r2SCAN gives double perovskite Ba₂DySbO₆ a highest LO frequency of the IR-active modes of 713 cm-1.

r2SCAN with spin–orbit coupling gives holes in Cu3VTe3S in R3m (remark: The undoped crystal's own electrons and holes change the coefficient by 10 μV/K or more up to 10¹⁸ per cm³ at 600 K and up to 10¹⁹ at 900 K, and the second set's often at heavier doping and lower temperature too. Those values hang on the gap, and on giving electrons and holes the same relaxation time. r2SCAN usually makes a gap too narrow. HSE06 gives these bands a gap of 0.99 eV) a 600 K Seebeck coefficient when doped to 1e+18 carriers per cubic centimeter of 407 uV/K, a 600 K Seebeck coefficient when doped to 1e+19 carriers per cubic centimeter of 292 uV/K, a 600 K Seebeck coefficient when doped to 1e+20 carriers per cubic centimeter of 137 uV/K and a 600 K Seebeck coefficient when doped to 1e+21 carriers per cubic centimeter of 86 uV/K.

r2SCAN+U predicts that CrSnAsO₆ in P4₂nm has a formation energy per atom of -1.85 eV atom⁻¹.

r2SCAN predicts that BaCaGe in Pnma (at 300 kelvin) has a lattice thermal conductivity along the a axis within a single 100 nm grain of 0.82 W/m-K, a lattice thermal conductivity along the b axis within a single 100 nm grain of 1.1 W/m-K and a lattice thermal conductivity along the c axis within a single 100 nm grain of 0.96 W/m-K.

r2SCAN gives Zr3O3N2 in Cm a highest electromechanical coupling k² in the thickness-shear mode of 0.3 %, a maximum clamped-film piezoelectric constant e31,f of 0.29 C m⁻² and a maximum harvesting FOM (e31,f)²/(ε_0ε_r) of 0.7 GPa.

HSE06 with spin–orbit coupling gives electron carriers in MgHgO₂ in R3̄m a 600 K Seebeck coefficient when doped to 1e+18 carriers per cubic centimeter of -647 uV/K, a 600 K Seebeck coefficient when doped to 1e+19 carriers per cubic centimeter of -449 uV/K, a 600 K Seebeck coefficient when doped to 1e+20 carriers per cubic centimeter of -254 uV/K and a 600 K Seebeck coefficient when doped to 1e+21 carriers per cubic centimeter of -85 uV/K.

r2SCAN predicts that 27R-silicon carbide in R3m has a dominant Raman mode frequency of 787 cm-1, an area percentage of the strongest Raman peak of 35, an absolute Raman scattering efficiency of the strongest line of 54 ×10⁻⁹ per cm per sr, a total Raman efficiency S_tot of 160 ×10⁻⁹ per cm per sr and a mean ε∞ of 6.62. Experimentally, SiC (phase not stated) has an electronic permittivity of 6.7 (approximate).

HSE06 with spin–orbit coupling predicts that hole-type charge carriers in indium(III) telluride in Cc has a 300 K Seebeck coefficient when doped to 1e+18 carriers per cubic centimeter of 387 uV/K, a 300 K Seebeck coefficient when doped to 1e+19 carriers per cubic centimeter of 204 uV/K, a 300 K Seebeck coefficient when doped to 1e+20 carriers per cubic centimeter of 82 uV/K and a 300 K Seebeck coefficient when doped to 1e+21 carriers per cubic centimeter of 35 uV/K.

r2SCAN gives BeGeN2 in I-42d (remark: signs depend on the cell's orientation) a d14 coefficient of -0.5 pC/N and a d36 coefficient of 0.1 pC/N.

r2SCAN with spin–orbit coupling gives electrons in CoSbP in P21/c (remark: The undoped crystal's own electrons and holes change the coefficient by 10 μV/K or more up to 10¹⁸ per cm³ at 300 K, up to 10²⁰ at 600 K and up to 10²⁰ at 900 K, and the second set's often at heavier doping and lower temperature too. Those values, of which some even have their sign reversed, hang on the gap, and on giving electrons and holes the same relaxation time. r2SCAN usually makes a gap too narrow. HSE06 gives these bands a gap of 0.28 eV) a 600 K Seebeck coefficient when doped to 1e+18 carriers per cubic centimeter of 87 uV/K, a 600 K Seebeck coefficient when doped to 1e+19 carriers per cubic centimeter of -15 uV/K, a 600 K Seebeck coefficient when doped to 1e+20 carriers per cubic centimeter of -278 uV/K and a 600 K Seebeck coefficient when doped to 1e+21 carriers per cubic centimeter of -155 uV/K.

r2SCAN+rVV10 predicts that γ-InSe in R3m (remark: without LO-TO splitting) has a highest phonon wavenumber at q = 0 (without LO–TO splitting) of 228 cm-1. Experiment gives it a highest zone-centre phonon of 225 cm⁻¹ (γ (3R), single crystal, A1 nonpolar mode, Raman scattering).

HSE06 with spin–orbit coupling gives hole-type charge carriers in BaBi₂O₅ in Cmcm a peak relaxation-time-normalized power factor at room temperature of 11 ×10¹⁰ W/(m K² s), a peak relaxation-time-normalized power factor at 600 K of 27 ×10¹⁰ W/(m K² s) and a peak relaxation-time-normalized power factor at 900 K of 40 ×10¹⁰ W/(m K² s).

r2SCAN with spin–orbit coupling gives Mg₃Nb₆O₁₁ in P3̄m1 (remark: The undoped crystal's own electrons and holes change the coefficient by 10 μV/K or more up to 10¹⁹ per cm³ at 600 K and up to 10²⁰ at 900 K, and the second set's often at heavier doping and lower temperature too. Those values, of which some even have their sign reversed, hang on the gap, and on giving electrons and holes the same relaxation time. r2SCAN usually makes a gap too narrow. HSE06 gives these bands a gap of 1.20 eV) an electrical conductivity per relaxation time σ/τ of the undoped material at room temperature of 0.00035 ×10¹⁸ per Ω m s, an electrical conductivity per relaxation time σ/τ of the undoped material at 600 K of 0.098 ×10¹⁸ per Ω m s and an electrical conductivity per relaxation time σ/τ of the undoped material at 900 K of 0.77 ×10¹⁸ per Ω m s.

r2SCAN predicts that Ti2PbC in P63/mmc has a percent expansion of the a axis for 1% volume expansion of 0.30 and a linear strain along c (%) per 1% increase in volume of 0.40.

r2SCAN+rVV10 and r2SCAN gives CdZnSe₂ in Pmn2₁ a wavenumber ν̃ of the most intense IR line of 178 cm-1, an intensity of the strongest infrared line of 152 km/mol, a sum of IR intensities of 652 km/mol and a highest LO frequency of the IR-active modes of 237 cm-1.

r2SCAN with spin–orbit coupling predicts that electron carriers in GaAl₂Te₃ in C2/m has a maximum PF/τ at room temperature with a Seebeck coefficient of at least 100 μV/K in magnitude of 17 ×10¹⁰ W/(m K² s).